Calculated properties

r2SCAN+rVV10 run on α-quartz SiO2(10-10) with 7.6 vicinal silanols per nm², etch step (*O)2SiF2 + HF(g) + H2O(g) → (*O)SiF3 + *OH + H2O(g) (HF breaking the Si-O back bond, with H2O as the proton's relay; once the site has reacted with 1 HF), 1.31 nm² slab model finished: newly formed Si–F bond distance in the product state = 1.59 Å, newly formed O–H bond distance in the product state = 0.98 Å